Relaxed structures from a DFT study of interstitial H near the interface of SiO2 on Si0.75Ge0.25(110) strained to Si

They can include metastable forms and reference structures, such as a clean host or a free molecule. Learned potentials proposed many of the starting structures, and made any amorphous part.

A periodic cell (Ge48H13O146Si256, charge +1), relaxed in HSE06:
463
Lattice="10.8886 11.5491 0 -10.8886 11.5491 0 -0.1192 0.8476 31.2664" pbc="T T T"
Si 1.516 4.097 0.545
Si 1.515 15.647 0.548
Si -2.922 6.083 0.634
Si 1.476 7.903 0.645
Si -9.385 11.872 0.635
Si 1.505 11.872 0.631
Si -2.949 13.718 0.646
Si 7.939 13.719 0.646
Si -2.918 17.633 0.634
Si 2.868 6.039 0.672
Si -8.155 9.884 0.719
Si 2.735 9.884 0.709
Si 2.866 17.591 0.677
Si 1.472 19.454 0.658
Si -4.177 8.038 0.847
Si 6.714 8.038 0.843
Si -2.823 9.943 0.805
Si 8.068 9.943 0.805
Si -7.983 13.755 0.783
Si 2.906 13.756 0.783
Si -4.197 15.69 0.843
Si 6.688 15.689 0.846
Si -4.256 11.776 0.862
Si 6.634 11.776 0.86
Si 0.007 0.307 2.51
Si -1.383 2.209 2.459
Si 0.023 4.127 2.451
Si -1.393 6.025 2.464
Ge 0.012 7.956 2.549
Si 0.007 11.855 2.506
Si -1.383 13.756 2.459
Si 0.023 15.675 2.455
Si -1.388 17.577 2.463
Si -1.348 9.932 2.614
Ge 0.02 19.504 2.573
Si -1.343 21.478 2.612
Si 4.036 6.048 2.704
Si -6.898 9.908 2.705
Si 3.998 9.909 2.691
Si 4.028 17.599 2.714
Ge -5.494 7.997 2.8
Ge 5.399 7.997 2.797
Si -5.541 11.799 2.789
Si 5.351 11.803 2.787
Si -6.835 13.732 2.793
Si 4.052 13.733 2.793
Ge -5.478 15.674 2.816
Ge 5.406 15.678 2.818
Si 1.288 4.161 4.479
Si -2.69 6.047 4.489
Si -9.653 11.82 4.543
Si 1.238 11.826 4.537
Si -2.719 13.741 4.458
Si 8.169 13.752 4.457
Si 1.285 15.716 4.486
Si -2.677 17.595 4.489
Si 2.674 6.043 4.59
Si 1.314 7.947 4.572
Ge -8.244 9.905 4.642
Ge -2.707 9.908 4.596
Ge 2.65 9.913 4.628
Ge 8.195 9.91 4.595
Si -4.103 11.844 4.618
Si 6.801 11.848 4.605
Ge -8.276 13.748 4.644
Ge 2.612 13.756 4.644
Si 2.668 17.6 4.601
Si 1.3 19.495 4.613
Si -4.064 7.947 4.675
Si 6.839 7.948 4.664
Si -4.013 15.678 4.653
Si 6.86 15.681 4.664
Si -0.036 0.242 6.508
Ge -1.426 2.162 6.476
Ge -0.019 4.141 6.482
Si 4.122 6.029 6.462
Si -1.397 6.071 6.459
Si -0.065 7.983 6.473
Si 4.128 9.919 6.523
Si -0.037 11.803 6.5
Si 5.486 11.829 6.546
Ge -1.426 13.726 6.477
Si -5.394 15.678 6.543
Ge -0.018 15.704 6.491
Si -1.389 17.642 6.461
Si 4.079 17.594 6.501
Si -0.024 19.531 6.549
Si -5.46 7.974 6.567
Si 5.452 7.974 6.561
Si -6.806 9.902 6.565
Si -1.383 9.91 6.578
Si -5.43 11.808 6.558
Ge -6.812 13.758 6.588
Ge 4.077 13.76 6.588
Si 5.469 15.699 6.554
Si -1.374 21.438 6.577
Si 1.562 7.995 8.148
Ge 2.781 5.988 8.442
Ge -2.783 6.071 8.408
Ge -2.761 17.614 8.418
Si 1.326 4.098 8.469
Si -4.158 8.012 8.526
Si 6.754 8.01 8.519
Si -8.15 9.874 8.5
Si -2.76 9.897 8.487
Si 2.806 9.937 8.465
Si 8.149 9.901 8.493
Ge -9.545 11.815 8.47
Si -4.103 11.823 8.489
Ge 1.338 11.826 8.461
Si 6.794 11.816 8.489
Si -2.763 13.741 8.466
Si 8.126 13.741 8.466
Si -8.185 13.767 8.531
Si 2.704 13.777 8.531
Si 6.768 15.648 8.492
Si -4.113 15.655 8.493
Si 1.333 15.66 8.478
Ge 2.716 17.604 8.47
Si 1.336 19.549 8.474
H 0.856 8.048 9.578
Si -1.403 2.184 10.39
Si 0 4.073 10.413
Ge -1.401 6.001 10.407
Si 4.084 6.098 10.435
Si -1.437 9.967 10.43
Ge -5.489 11.815 10.445
Si -0.025 11.832 10.443
Ge 5.402 11.817 10.443
Si -1.402 13.743 10.39
Si -0.011 15.637 10.407
Ge -1.344 17.616 10.395
Si 4.07 17.637 10.429
Si 0.019 19.574 10.428
Si -1.378 21.45 10.41
Si -0.036 23.368 10.435
Si -5.468 7.988 10.482
Si 5.441 7.99 10.475
Si -6.862 9.864 10.471
Si 4.039 9.854 10.473
Si -6.884 13.754 10.467
Si 4.005 13.752 10.467
Ge -5.475 15.673 10.459
Ge 5.412 15.676 10.459
Si -0.217 8.021 10.756
Si -2.757 13.746 12.318
Si 8.131 13.741 12.318
Si 1.314 15.654 12.35
Si 1.315 4.095 12.36
Ge -2.784 6.045 12.417
Ge 2.67 6.058 12.353
Si -4.162 7.994 12.441
Si 6.746 7.995 12.436
Si -8.186 9.901 12.418
Ge -2.761 9.914 12.423
Si 2.702 9.913 12.418
Ge 8.163 9.902 12.385
Si -9.549 11.804 12.356
Si 1.34 11.813 12.366
Si 6.773 11.835 12.4
Si -4.134 11.856 12.412
Si -8.214 13.732 12.395
Si 2.675 13.742 12.395
Si -4.108 15.648 12.411
Si 6.764 15.629 12.421
Ge -2.752 17.605 12.382
Ge 2.671 17.618 12.352
Si 1.303 19.574 12.405
Si 1.319 8.023 12.517
Ge -1.371 2.214 14.249
Si 0.004 4.151 14.302
Si -1.364 6.059 14.323
Ge 4.1 6.07 14.333
Si -5.484 11.832 14.332
Si 5.416 11.828 14.321
Si -6.842 13.726 14.304
Si 4.048 13.717 14.303
Ge -1.372 13.772 14.251
Si -5.468 15.621 14.325
Si 5.411 15.618 14.336
Si 0.008 15.706 14.295
Si -1.359 17.616 14.306
Ge 4.093 17.616 14.333
Ge 0.015 23.329 14.346
Si -5.473 8.037 14.401
Si -0.045 7.98 14.427
Si 5.426 8.038 14.391
Si -6.865 9.923 14.389
Si -1.409 9.872 14.395
Si 4.031 9.921 14.387
Ge 0.012 11.787 14.354
Si -0.029 19.531 14.352
Si -1.405 21.413 14.375
Si 1.454 4.102 16.156
Ge -2.824 6.056 16.204
Si 6.754 11.826 16.248
Si 1.456 15.65 16.15
Ge -2.815 17.608 16.192
Si 2.727 6.036 16.27
Si -2.824 9.913 16.27
Si 8.073 9.909 16.256
Si -4.14 11.832 16.255
Si -9.535 11.852 16.331
Si 1.354 11.851 16.337
Si -8.115 13.722 16.26
Ge -2.691 13.746 16.27
Si 2.774 13.72 16.259
Ge 8.198 13.743 16.268
Si -4.152 15.642 16.257
Si 6.733 15.635 16.262
Si 2.723 17.587 16.269
Si -4.207 8.022 16.393
Ge 1.306 7.972 16.412
Si 6.686 8.021 16.389
Si -8.185 9.925 16.372
Si 2.707 9.927 16.374
Ge 1.298 19.522 16.364
Si -1.374 17.489 18.048
Si 0.186 4.2 18.073
Si -1.378 5.939 18.058
Si 0.19 15.749 18.068
Si -1.22 2.329 18.176
Si 4.039 5.984 18.205
Si -1.486 9.978 18.175
Si -5.443 11.799 18.21
Si 5.451 11.797 18.205
Si -6.776 13.732 18.206
Si 4.113 13.727 18.205
Si -1.218 13.88 18.176
Si -5.444 15.654 18.226
Si 5.441 15.652 18.23
Si 4.035 17.534 18.205
Si -0.236 19.526 18.249
Si -1.483 21.526 18.165
Si -0.244 7.977 18.277
Si -0.035 11.815 18.258
Si -0.035 23.365 18.253
Si -5.613 7.948 18.371
Si 5.28 7.947 18.369
Si -6.895 9.978 18.375
Si 3.999 9.979 18.375
O -2.291 17.047 19.346
O -2.297 5.496 19.352
H -7.701 13.725 19.377
H 3.189 13.713 19.376
O -2.252 14.301 19.385
O 8.632 14.299 19.383
O 1.041 4.346 19.486
O -4.463 11.734 19.529
O 6.431 11.733 19.523
O 1.045 15.893 19.482
O 3.106 5.972 19.555
O -2.366 10.126 19.561
O 8.528 10.126 19.553
O -10.036 11.591 19.617
O 0.852 11.587 19.621
O -4.497 15.646 19.578
O 6.387 15.644 19.583
O 3.108 17.521 19.558
O -7.769 10.287 19.746
O 3.123 10.29 19.744
O -4.802 7.688 19.799
O 6.088 7.686 19.797
Si -2.927 4.121 19.934
Si -2.922 15.674 19.93
Si 1.914 5.338 20.431
Si 1.912 16.888 20.429
Si -3.471 10.873 20.465
Si 7.423 10.872 20.459
Si 0.279 19.479 20.528
Si 0.283 7.93 20.55
Si -9.12 10.659 20.575
Si 1.775 10.66 20.578
O 1.025 6.555 21.005
O 1.091 9.26 20.992
O 1.018 18.106 20.994
O 1.079 20.81 20.983
H -1.026 7.967 21.224
H -1.038 19.512 21.186
Si -4.78 8.2 21.328
Si 6.113 8.2 21.326
O -4.242 9.724 21.297
O 6.651 9.723 21.291
O -2.62 4.126 21.491
O -2.816 11.908 21.513
O 8.075 11.908 21.509
O -2.62 15.681 21.488
O 2.504 4.514 21.671
O 2.499 16.068 21.675
O -8.933 11.47 21.946
O 1.962 11.475 21.945
O -6.255 8.227 22.004
O 4.637 8.228 22.002
O -3.895 7.228 22.292
O -3.893 18.777 22.291
O -7.805 13.655 22.581
O 3.085 13.66 22.582
O -5.939 15.52 22.574
O 4.948 15.526 22.575
Si -7.532 15.237 22.739
Si 3.354 15.243 22.74
Si -2.169 4.601 22.945
Si -2.167 16.153 22.943
O -1.709 6.16 23.01
Si -3.188 12.385 23.012
Si 7.699 12.386 23.006
O -4.277 13.565 23.021
O 6.608 13.566 23.014
O -1.705 17.711 23.008
Si -8.813 12.532 23.155
Si 2.079 12.536 23.156
O -0.93 3.718 23.453
Si -2.786 7.278 23.489
O -0.932 15.266 23.451
Si -2.782 18.828 23.488
O 0.701 1.691 23.633
Si -6.435 8.347 23.61
Si 4.456 8.347 23.607
O 0.704 13.241 23.634
Si -4.805 14.967 23.604
Si 6.08 14.966 23.602
O -2.464 8.868 23.663
O -2.462 20.419 23.66
O -3.528 4.384 23.816
O -3.867 11.162 23.781
O 7.019 11.162 23.774
O -1.852 12.82 23.778
O 9.031 12.823 23.776
O -3.526 15.936 23.815
O -7.665 9.301 23.98
O 3.226 9.302 23.977
Si -0.682 2.291 24.178
O 4.112 6.88 24.215
O -5.054 8.918 24.246
O 5.836 8.918 24.245
Si -0.68 13.841 24.179
O 4.112 18.429 24.218
O 2.94 4.057 24.267
O 2.938 15.61 24.269
Si -3.652 9.713 24.412
Si 7.238 9.715 24.408
O -8.21 11.786 24.462
O 2.684 11.789 24.461
H 0.396 9.206 24.826
O 0.805 10.07 24.834
H 0.394 20.749 24.841
O 0.802 21.615 24.837
Si -8.492 10.274 24.974
Si 2.4 10.277 24.971
O -5.545 14.828 25.045
O 5.341 14.826 25.044
O -3.045 18.404 25.049
O -3.05 6.853 25.051
Si -6.99 15.357 25.556
Si 3.898 15.358 25.557
Si 3.611 6.706 25.748
O -0.769 2.54 25.784
O -0.766 14.091 25.785
Si 3.613 18.257 25.752
O 2.009 6.961 25.859
O 2.012 18.513 25.867
O -3.29 9.934 25.969
O 7.601 9.938 25.964
O -0.591 7.153 26.133
O -0.588 18.704 26.137
O -1.817 4.887 26.338
O 4.008 5.242 26.303
Si -2.071 6.48 26.288
O -1.814 16.437 26.338
O 4.011 16.792 26.306
Si -2.069 18.031 26.288
O -8.003 10.031 26.504
O 2.888 10.033 26.501
H -4.215 12.267 26.48
H 6.668 12.268 26.477
O -7.626 14.247 26.523
O 3.262 14.249 26.524
O -6.511 7.85 26.586
O 4.374 7.848 26.583
Si 0.812 7.045 26.937
Si 0.814 18.594 26.944
Si -1.417 3.448 26.955
Si -4.11 10.902 26.992
Si 6.78 10.903 26.988
Si -1.416 14.998 26.956
O -5.565 10.276 27.2
O 5.327 10.272 27.198
Si -6.803 9.278 27.284
Si 4.086 9.278 27.281
O -2.744 7.041 27.642
O -2.744 14.361 27.641
O 8.145 14.361 27.643
O -2.744 18.59 27.64
O -9.494 12.866 27.817
O 1.394 12.866 27.815
O 0.892 5.786 27.917
O 1.011 8.327 27.884
O 0.891 17.331 27.918
O 1.011 19.872 27.897
Si -8.224 13.847 27.953
Si 2.664 13.846 27.953
O -0.394 3.605 28.201
O -0.394 15.151 28.203
O -3.389 10.901 28.437
O 7.501 10.904 28.433
O -1.003 12.041 28.571
O 9.888 12.043 28.571
O 2.187 3.646 28.718
O -1.194 9.445 28.731
O 2.186 15.193 28.72
O -1.194 20.995 28.733
Si 0.806 4.475 28.826
O -7.021 8.889 28.845
O 3.868 8.888 28.842
O -7.126 13.063 28.847
O 3.762 13.062 28.848
Si 0.805 16.022 28.829
O -3.495 4.964 28.946
O -3.492 16.513 28.945
Si -3.453 6.56 29.001
Si -10.33 12.132 28.981
Si 0.557 12.132 28.978
Si -3.416 14.917 29.006
Si 7.472 14.917 29.006
Si -3.452 18.109 29
O -4.959 7.152 29.093
Si 0.369 9.197 29.062
O 1.126 10.625 29.147
Si -1.945 10.83 29.1
Si 8.944 10.832 29.098
O -4.937 14.407 29.102
O 5.951 14.406 29.101
O -4.958 18.7 29.09
Si 0.368 20.746 29.072
O 1.127 22.174 29.15
Si 4.773 7.993 29.847
Si -6.117 7.994 29.851
Si -6.075 13.634 29.928
Si 4.814 13.633 29.928
O -2.569 6.992 30.302
O -2.566 14.476 30.326
O 8.322 14.48 30.327
O -2.568 18.542 30.3
O 0.562 4.859 30.379
O -10.21 12.882 30.413
O 0.677 12.882 30.411
O 0.561 16.407 30.382
O 0.5 8.518 30.52
O 0.492 20.075 30.533
O 3.789 6.988 30.653
O -2.041 10.919 30.705
O 8.846 10.923 30.702
O 3.788 18.539 30.659
H 3.569 10.754 30.844
O -5.369 12.474 30.802
O 5.521 12.473 30.801
O -5.375 9 30.872
O 5.515 8.998 30.869
H -7.32 10.754 30.856
O -6.886 14.612 30.929
O 4.003 14.611 30.929
H -5.297 16.579 30.999
H 5.589 16.578 31.001

A periodic cell (Ge48H13O146Si256, net moment 1 μB), relaxed in HSE06:
463
Lattice="10.8886 11.5491 0 -10.8886 11.5491 0 -0.1192 0.8476 31.2664" pbc="T T T"
Si 1.52 4.101 0.548
Si -2.922 6.082 0.636
Si 1.478 7.901 0.623
Si -9.381 11.874 0.64
Si 1.509 11.867 0.633
Si -2.943 13.717 0.647
Si 7.943 13.721 0.648
Si 1.517 15.645 0.554
Si -2.913 17.633 0.636
Si 2.876 6.04 0.672
Si -8.151 9.885 0.725
Si 2.743 9.881 0.703
Si 2.868 17.59 0.681
Si 1.476 19.455 0.663
Si -4.177 8.038 0.85
Si 6.718 8.038 0.847
Si -2.822 9.942 0.806
Si 8.071 9.943 0.809
Si -7.98 13.758 0.787
Si 2.908 13.754 0.786
Si -4.191 15.689 0.845
Si 6.689 15.689 0.848
Si -4.254 11.777 0.862
Si 6.638 11.778 0.86
Si 0.01 0.309 2.514
Si -1.376 2.214 2.459
Si 0.028 4.132 2.452
Si -1.389 6.029 2.461
Ge 0.02 7.957 2.517
Si 0.013 11.851 2.507
Si -1.376 13.75 2.459
Si 0.026 15.674 2.459
Si -1.384 17.576 2.466
Si -1.344 9.928 2.611
Ge 0.023 19.505 2.576
Si -1.34 21.48 2.615
Si 4.039 6.046 2.706
Si -6.894 9.908 2.71
Si 4 9.911 2.69
Si 4.031 17.598 2.717
Ge -5.491 7.997 2.804
Ge 5.401 7.997 2.799
Si -5.536 11.799 2.791
Si 5.355 11.803 2.786
Si -6.831 13.733 2.797
Si 4.055 13.733 2.796
Ge -5.472 15.674 2.817
Ge 5.408 15.677 2.822
Si 1.292 4.166 4.482
Si -2.682 6.048 4.494
Si 1.309 7.947 4.543
Si -9.649 11.823 4.547
Si 1.242 11.82 4.539
Si -2.71 13.734 4.457
Si 8.178 13.757 4.456
Si 1.288 15.713 4.491
Si -2.675 17.594 4.49
Si 2.676 6.049 4.591
Ge -8.241 9.906 4.648
Ge -2.697 9.906 4.6
Ge 2.654 9.907 4.628
Ge 8.196 9.911 4.596
Si -4.097 11.84 4.62
Si 6.812 11.856 4.601
Ge -8.273 13.752 4.648
Ge 2.615 13.752 4.649
Si 2.671 17.599 4.606
Si 1.304 19.495 4.617
Si -4.058 7.947 4.679
Si 6.84 7.947 4.67
Si -4.001 15.67 4.65
Si 6.865 15.684 4.666
Si -0.035 7.982 6.441
Si -0.036 0.245 6.511
Ge -1.421 2.17 6.479
Ge -0.016 4.151 6.486
Si 4.125 6.022 6.464
Si -1.389 6.086 6.463
Si 4.13 9.924 6.525
Si -0.034 11.793 6.505
Si 5.495 11.828 6.536
Ge -1.421 13.716 6.48
Si -5.384 15.677 6.535
Ge -0.018 15.7 6.495
Si -1.388 17.64 6.463
Si 4.083 17.594 6.504
Si -5.453 7.973 6.573
Si 5.446 7.973 6.561
Si -6.801 9.901 6.57
Si -1.373 9.894 6.583
Si -5.424 11.807 6.563
Ge -6.806 13.759 6.592
Ge 4.083 13.758 6.591
Si 5.474 15.698 6.559
Si -0.025 19.53 6.552
Si -1.373 21.44 6.579
Si 1.598 7.995 8.072
Ge 2.782 5.997 8.426
Ge -2.765 6.073 8.423
Si 2.805 9.922 8.449
Ge -2.765 17.613 8.418
Si 1.328 4.11 8.475
Si -4.147 8.01 8.53
Si 6.75 8.01 8.518
Si -8.15 9.875 8.502
Si -2.744 9.892 8.5
Si 8.146 9.901 8.493
Ge -9.543 11.818 8.472
Si -4.095 11.814 8.494
Ge 1.34 11.811 8.468
Si 6.794 11.819 8.486
Si -2.762 13.737 8.469
Si 8.126 13.743 8.468
Si -8.189 13.775 8.531
Si 2.7 13.767 8.53
Si -4.113 15.651 8.491
Si 1.334 15.655 8.48
Si 6.776 15.655 8.496
Ge 2.716 17.601 8.472
Si 1.337 19.549 8.476
H 0.744 8.031 9.488
Si -1.402 2.191 10.392
Si -0.009 4.087 10.414
Ge -1.405 6.018 10.44
Si 4.071 6.098 10.428
Ge -5.491 11.818 10.446
Si -0.035 11.817 10.442
Ge 5.396 11.81 10.438
Si -1.402 13.734 10.394
Si -0.014 15.632 10.407
Ge -1.345 17.612 10.394
Si 4.072 17.636 10.431
Si 0.016 19.573 10.428
Si -1.379 21.452 10.409
Si -0.039 23.371 10.436
Si -5.466 7.988 10.484
Si 5.431 7.989 10.473
Si -6.86 9.863 10.472
Si -1.443 9.949 10.46
Si 4.025 9.852 10.465
Si 4.003 13.748 10.465
Si -6.886 13.756 10.466
Ge -5.48 15.678 10.455
Ge 5.41 15.672 10.46
Si -0.217 8.023 10.786
Si -2.766 13.745 12.319
Si 8.123 13.741 12.317
Si 1.312 15.649 12.349
Si 1.311 4.103 12.357
Ge -2.799 6.035 12.423
Ge 2.664 6.068 12.351
Si -4.163 7.995 12.445
Si 6.738 7.994 12.432
Si -8.189 9.903 12.417
Ge -2.776 9.926 12.428
Si 2.698 9.903 12.417
Ge 8.156 9.901 12.383
Si -9.551 11.807 12.355
Si 1.336 11.805 12.363
Si 6.766 11.835 12.397
Si -4.151 11.861 12.424
Si -8.219 13.739 12.395
Si 2.67 13.734 12.393
Si -4.114 15.647 12.409
Si 6.749 15.624 12.431
Ge -2.758 17.605 12.38
Ge 2.669 17.615 12.351
Si 1.301 19.573 12.404
Si 1.304 8.024 12.527
Ge -1.376 2.217 14.247
Ge -1.376 13.767 14.249
Si -0.002 4.156 14.301
Si -1.369 6.064 14.323
Ge 4.09 6.07 14.333
Si -5.499 11.84 14.34
Si 5.409 11.825 14.32
Si -6.854 13.732 14.309
Si 4.037 13.711 14.307
Si -5.475 15.623 14.326
Si 5.397 15.609 14.342
Si 0.003 15.703 14.293
Si -1.363 17.614 14.303
Ge 4.088 17.614 14.334
Si -0.034 19.53 14.349
Ge 0.009 23.331 14.344
Si -5.479 8.037 14.4
Si -0.042 7.98 14.432
Si 5.419 8.037 14.39
Si -6.871 9.925 14.39
Si -1.416 9.867 14.393
Si 4.023 9.919 14.387
Ge 0.006 11.781 14.352
Si -1.41 21.413 14.372
Si 1.444 4.107 16.158
Ge -2.827 6.056 16.207
Si 6.749 11.826 16.247
Si 1.45 15.647 16.15
Ge -2.819 17.607 16.19
Si 2.719 6.04 16.274
Si -2.827 9.912 16.271
Si 8.068 9.908 16.254
Si -4.145 11.831 16.257
Si 1.344 11.846 16.338
Si -9.541 11.854 16.33
Si -8.127 13.728 16.263
Ge -2.695 13.745 16.268
Si 2.763 13.713 16.261
Ge 8.193 13.744 16.266
Si -4.156 15.64 16.256
Si 6.728 15.636 16.263
Si 2.718 17.584 16.268
Si -4.212 8.022 16.392
Ge 1.293 7.972 16.427
Si 6.682 8.02 16.386
Si -8.193 9.926 16.372
Si 2.7 9.923 16.377
Ge 1.294 19.521 16.362
Si -1.379 17.487 18.047
Si 0.177 4.205 18.075
Si -1.388 5.942 18.065
Si 0.184 15.747 18.068
Si -1.227 2.331 18.175
Si 4.034 5.984 18.206
Si -1.494 9.974 18.18
Si -5.45 11.8 18.21
Si 5.447 11.796 18.203
Si -6.783 13.733 18.206
Si 4.107 13.725 18.204
Si -1.224 13.877 18.176
Si -5.448 15.655 18.224
Si 5.435 15.65 18.229
Si 4.03 17.533 18.203
Si -0.242 19.526 18.246
Si -1.487 21.526 18.162
Si -0.25 7.976 18.292
Si -0.043 11.81 18.26
Si -0.041 23.366 18.251
Si -5.619 7.948 18.367
Si 5.278 7.947 18.366
Si -6.902 9.979 18.373
Si 3.995 9.978 18.373
O -2.295 17.047 19.348
O -2.306 5.495 19.362
H -7.702 13.729 19.382
H 3.188 13.709 19.379
O -2.256 14.299 19.388
O 8.625 14.297 19.386
O 1.034 4.35 19.49
O -4.474 11.735 19.535
O 6.425 11.733 19.525
O 1.039 15.893 19.484
O 3.108 5.969 19.562
O -2.377 10.123 19.566
O 8.525 10.126 19.553
O -10.044 11.591 19.618
O 0.845 11.582 19.625
O -4.502 15.645 19.579
O 6.378 15.639 19.586
O 3.105 17.521 19.56
O -7.775 10.286 19.747
O 3.123 10.29 19.747
O -4.809 7.691 19.798
O 6.089 7.687 19.796
Si -2.936 4.117 19.935
Si -2.927 15.673 19.928
Si 1.911 5.338 20.432
Si 1.907 16.889 20.427
Si -3.481 10.872 20.466
Si 7.421 10.873 20.456
Si 0.274 19.479 20.523
Si 0.28 7.93 20.562
Si -9.127 10.658 20.573
Si 1.773 10.658 20.577
O 1.027 6.555 21.015
O 1.094 9.259 21.002
O 1.014 18.107 20.994
O 1.071 20.81 20.985
H -1.042 19.511 21.186
H -1.019 7.968 21.254
Si -4.788 8.201 21.326
Si 6.115 8.201 21.323
O -4.253 9.726 21.303
O 6.654 9.724 21.295
O -2.63 4.118 21.494
O -2.821 11.904 21.516
O 8.073 11.908 21.508
O -2.626 15.681 21.488
O 2.498 4.508 21.673
O 2.493 16.072 21.677
O -8.939 11.469 21.946
O 1.962 11.476 21.945
O -6.264 8.226 22.004
O 4.64 8.23 22.003
O -3.905 7.228 22.292
O -3.893 18.778 22.292
O -7.805 13.65 22.586
O 3.082 13.664 22.584
O -5.941 15.519 22.574
O 4.945 15.528 22.576
Si -7.535 15.234 22.737
Si 3.35 15.247 22.74
Si -2.175 4.599 22.943
Si -2.17 16.152 22.941
O -1.718 6.158 23.008
Si -3.19 12.383 23.013
Si 7.696 12.386 23.004
O -4.278 13.565 23.022
O 6.602 13.563 23.014
O -1.706 17.709 23.009
Si -8.817 12.529 23.155
Si 2.078 12.536 23.155
O -0.935 15.263 23.449
O -0.933 3.719 23.453
Si -2.794 7.276 23.487
Si -2.781 18.828 23.486
O 0.698 1.691 23.633
Si -6.442 8.346 23.608
Si 4.461 8.347 23.608
O 0.701 13.24 23.636
Si -4.807 14.968 23.603
Si 6.077 14.965 23.601
O -2.472 8.867 23.662
O -2.458 20.418 23.659
O -3.531 4.379 23.82
O -3.871 11.163 23.786
O 7.02 11.161 23.775
O -1.855 12.818 23.78
O 9.027 12.826 23.775
O -3.528 15.936 23.815
O -7.674 9.296 23.981
O 3.233 9.302 23.981
Si -0.685 2.293 24.178
O 4.117 6.878 24.213
O -5.063 8.921 24.245
O 5.841 8.916 24.248
Si -0.682 13.84 24.179
O 4.109 18.427 24.219
O 2.938 4.056 24.266
O 2.936 15.614 24.27
Si -3.659 9.712 24.412
Si 7.242 9.715 24.408
O -8.218 11.781 24.463
O 2.686 11.79 24.46
H 0.403 9.203 24.822
O 0.811 10.068 24.834
H 0.388 20.744 24.842
O 0.795 21.61 24.844
O -3.059 6.852 25.048
Si -8.498 10.27 24.976
Si 2.406 10.279 24.971
O -5.546 14.827 25.045
O 5.337 14.823 25.043
O -3.043 18.405 25.049
Si -6.991 15.355 25.555
Si 3.896 15.359 25.557
Si 3.607 6.702 25.743
O -0.77 2.542 25.784
O 2.003 6.948 25.843
O -0.767 14.092 25.784
Si 3.614 18.256 25.753
O 2.013 18.512 25.869
O -3.295 9.929 25.968
O 7.61 9.939 25.963
O -0.596 7.147 26.12
O -0.585 18.706 26.134
O -1.825 4.885 26.334
O 4.008 5.24 26.301
Si -2.078 6.479 26.284
O -1.811 16.439 26.337
O 4.013 16.792 26.306
Si -2.066 18.032 26.288
O -8.005 10.028 26.504
O 2.895 10.041 26.501
H -4.213 12.265 26.479
H 6.668 12.264 26.477
O -7.627 14.244 26.52
O 3.259 14.25 26.523
O 4.363 7.846 26.582
O -6.51 7.851 26.584
Si 0.809 7.045 26.923
Si 0.815 18.596 26.946
Si -1.419 3.45 26.955
Si -4.11 10.9 26.993
Si 6.785 10.899 26.989
Si -1.415 14.999 26.956
O -5.568 10.279 27.2
O 5.336 10.261 27.195
Si -6.804 9.278 27.286
Si 4.087 9.276 27.282
O -2.745 7.042 27.639
O -2.744 14.363 27.64
O 8.146 14.359 27.643
O -2.739 18.593 27.64
O 1.011 8.343 27.846
O -9.495 12.871 27.819
O 1.391 12.874 27.814
O 0.887 5.799 27.919
O 0.889 17.334 27.92
O 1.013 19.874 27.896
Si 2.663 13.85 27.955
Si -8.225 13.851 27.953
O -0.392 3.614 28.196
O -0.393 15.154 28.203
O -3.387 10.898 28.435
O 7.507 10.903 28.432
O -1.004 12.044 28.572
O 9.89 12.045 28.573
O 2.189 3.656 28.707
O -1.189 9.447 28.721
O 2.188 15.198 28.718
O -1.189 20.997 28.732
Si 0.807 4.484 28.826
O -7.021 8.886 28.845
O 3.871 8.887 28.842
O -7.126 13.069 28.847
O 3.764 13.065 28.845
Si 0.805 16.024 28.833
O -3.495 4.965 28.937
O -3.488 16.515 28.939
Si -3.454 6.561 29.001
Si 0.377 9.2 29.039
Si -10.327 12.135 28.984
Si 0.558 12.136 28.978
Si -3.416 14.919 29.006
Si 7.471 14.919 29.006
Si -3.448 18.111 29
O -4.96 7.151 29.089
O 1.13 10.629 29.129
Si -1.942 10.829 29.1
Si 8.948 10.833 29.102
O -4.938 14.411 29.098
O 5.95 14.409 29.097
O -4.954 18.703 29.083
Si 0.372 20.749 29.073
O 1.131 22.177 29.146
Si 4.778 7.992 29.848
Si -6.116 7.992 29.853
Si -6.074 13.639 29.929
Si 4.815 13.634 29.928
O -2.57 6.993 30.3
O -2.566 14.477 30.323
O 8.323 14.483 30.325
O -2.564 18.543 30.3
O 0.566 4.862 30.379
O -10.206 12.883 30.415
O 0.681 12.88 30.41
O 0.563 16.408 30.384
O 0.527 8.504 30.483
O 0.498 20.078 30.534
O 3.796 6.984 30.65
O -2.041 10.912 30.703
O 8.849 10.923 30.704
O 3.788 18.538 30.659
H 3.575 10.76 30.837
O -5.366 12.479 30.799
O 5.528 12.475 30.796
O -5.372 8.999 30.87
O 5.522 8.998 30.867
H -7.318 10.755 30.86
O -6.886 14.617 30.927
O 4.003 14.611 30.926
H -5.286 16.578 30.997
H 5.592 16.575 31.001
